Simulation summary

At the DD-PBE0 on HSE06 geometries level, a substitutional beryllium atom paired with a substitutional beryllium atom in cubic C (Fd-3m) (charge +1, spin 1/2, about Cs symmetry, nucleus: C with 4 C at 1.54 to 1.56 Å, 2.46 Å from the atom with the most spin) shows a ¹³C isotropic hyperfine parameter a_iso of 11.3 MHz, an axial component b of the carbon-13 hyperfine tensor (A∥ = a + 2b) of 3.64 MHz and a Voronoi spin population of the atom of 0.025 electrons.

According to PBEsol on HSE06 geometries, an oxygen interstitial paired with a substitutional magnesium impurity at the silicon site in 4H-SiC (4H polytype, charge +1, spin 1/2, on the quasi-cubic site of Si, about C1 symmetry, nucleus: C with 3 Si at 1.86 to 1.87 Å and 1 Mg at 2.10 Å, with the most spin) has a ¹³C isotropic hyperfine parameter a_iso of 27.0 MHz, an axial component b of the carbon-13 hyperfine tensor (A∥ = a + 2b) of 32.9 MHz and a Voronoi spin population of the atom of 0.349 electrons.